{"compound": "beta-gallia", "space_group": "C2/m", "system": "technetium at the gallium position, Ga sublattice position coordinated by 6 O atoms, mean separation 2.00 Å, total spin magnetization 1 μB (charge state +3), 2 μB (charge state +2), metastable state of the +3 defect", "method": "HISS", "remark": "this method missed its lab check", "(3+/2+) level relative to the valence band maximum [eV]": 0.40, "(3+/2+) level's depth below the conduction band minimum [eV]": 4.99}
{"compound": "the reaction CH2C(CH2)NH* → CH2C(CH2)N* + H* on Al-terminated θ-CuAl2(001)", "method": "r2SCAN+rVV10//rev-vdW-DF2", "remark": "the same calculation in rev-vdW-DF2 missed its lab check; the surface itself rearranges", "barrier height from the adsorbed reactant to the transition state [eV]": 1.69}